Computed values

a-GaZnO (Ga:Zn = 1:5), O atom (bonded to 1 Ga and 3 Zn; 2.67 Å from the defect) at an O vacancy holding two H (charge +2; as one H on metal and a hydroxyl; the missing O was bonded to 4 Zn; nearest metals Zn at 2.1 Å, Zn at 2.2 Å, Zn at 2.3 Å, Zn at 2.8 Å and Zn at 3.7 Å)
functional: LAK on r²SCAN geometries
remark: such values missed their lab check; a learned potential made the glass
¹⁷O C_Q: 2.38 MHz